Simulation summary

We ran rev-vdW-DF2 on atomic H adsorbed on Al/Ni-terminated NiAl(110) precovered with 12.8 Al per nm² (0.94 nm² cell) (remark: this method missed its lab check on clean surfaces) and found that its H2(g)-referenced formation energy is -0.09 eV and its shift in adsorption energy vs. the clean surface (positive if weaker) is 0.22 eV.